Calculated properties

compound & symmetry & system & method & remark & substitution energy E_sub [eV] \\
\hline
beta-NaBH4 & P42/nmc & Al replacing B (Al_B), sublattice concentration 1/8 & MACE-MPA-0 (machine-learned potential) & - & 1.68 \\
Gd2Mo3O12 & P-421m & N replacing O (N_O) (site 3 of 4), sublattice concentration 1/24 & DFT (r2SCAN) & doubtful: it includes the strain energy of another functional's geometry & 5.06 \\